Calculations on K4Ca3LaMn8Sn4Sb4 (space group P4mm) with r²SCAN yield a theoretical energy band gap of 0.0 eV.
With r2SCAN+U, we obtain for WMg4O5 (space group #166) an average volume per atom of 9 A^3/atom.
With r²SCAN, we obtain for Sn2SrSb2 (space group #166) an average volume per atom of 33 A^3/atom.
Calculations on CaCu2NiV2O10H2 (space group #4) with r²SCAN yield a max. atomic moment of 1.62 μ_B, a magnetization of 0.00 T and a magnetic energy difference ΔE = E_other − E_FM (lowest-energy other order) of -12.6 meV per magnetic atom.